YPtGe<sub>3</sub> [I4mm, #107]; DFT-r2SCAN; resistivity from phonons at 300 K (in the basal plane): 29.52 μΩ cm; resistivity from phonons at 300 K (along c): 82.62 μΩ cm; electron-phonon coupling constant λ: 0.685; electrons' mean free path at 300 K: 5.526 nm